[LDA] Bi4Sb2S3 in P-3m1, no. 164, +2.25% biaxial strain in the (0001) plane, other dimensions held: strain energy = 10.54 meV atom⁻¹, average in-plane stress (σxx + σyy)/2 (tensile > 0) = 2.825 GPa